Computed values

[r2SCAN] GaPd2Y (P63/mmc, no. 194): mean atoms-in-molecules (AIM) basin volume for Y = 15.0 Å^3, mean atoms-in-molecules (AIM) basin volume for Pd = 21.4 Å^3, mean atoms-in-molecules (AIM) basin volume for Ga = 16.5 Å^3
[r2SCAN] GdYbV2O8 (I-4m2): basal-plane hole effective mass = 27 m_0, effective hole mass along the crystallographic c axis = 28 m_0